Calculated properties

We ran DFT (PBEsol) on the point defect Al_Zn (site 1 of 2) in MgCd3Zn2O6 (magnesium cadmium zinc oxide) in No. 6 (1 in 4) and found that its substitution energy is -3.38 eV.
We ran r2SCAN meta-GGA on the (100) facet of intermetallic Co2Ni3Cu2 in No. 107 (4.9 Å film) and found that its specific surface energy is 2.23 J m-2.
When NbNiGe in I4/mmm is calculated with HSE06 hybrid DFT (remark: doubtful: it includes the strain energy of another functional's geometry), the E_form is -0.52 eV/atom.
We ran HSE06 hybrid DFT on the (11-20) facet of TiV2C2 (titanium vanadium carbide) in No. 166 (7.3 Å film) and found that its electronic DOS in a window of about ±0.2 eV centered on the Fermi energy is 0.350 states/eV per atom.